Simulation summary

DFT-HSE06 run on O vacancy decorated with 2 F atoms near the (001) interface of monoclinic HfO₂ on amorphous SiO₂, z = 5.9 Å into m-HfO₂, with z = 0 at interface 1 (remark: one site in one model; its depth differs with its charge; not checked against measurements) finished: passivation reaction energy (negative if exothermic) exchanging atoms with F2 molecules (Fermi level at mid-gap of monoclinic HfO2) = -7.89 eV, passivation reaction energy (negative if exothermic) from 2 HF, releasing H2 (Fermi level at mid-gap of monoclinic HfO2) = -2.08 eV
DFT-r2SCAN run on F-decorated N vacancy near the interface of Al₀.₂₅Ga₀.₇₅N grown pseudomorphically on GaN(0001), 1.0 Å into the Al0.25Ga0.75N from interface 1, the Ga face, (0001), of GaN against Al0.25Ga0.75N (remark: one site in one model; not checked against measurements) finished: passivation reaction energy (negative if exothermic) exchanging atoms with F2 molecules (Fermi level at mid-gap of GaN) = -4.31 eV, passivation reaction energy (negative if exothermic) from HF, releasing 1/2 H2 (Fermi level at mid-gap of GaN) = -1.50 eV
DFT-r2SCAN run on a Si dangling bond (backed by two N and one O) with added F near the interface of Si2N2O on Si(001), 3.5 Å into the amorphous Si2N2O from interface 1 (remark: one site in one model; the site was built around H, so may be tight; a lower structure may be missing; not checked against measurements) finished: passivation reaction energy (negative if exothermic) exchanging atoms with F2 molecules (Fermi level at mid-gap of Si) = -5.90 eV, passivation reaction energy (negative if exothermic) from HF, releasing 1/2 H2 (Fermi level at mid-gap of Si) = -3.08 eV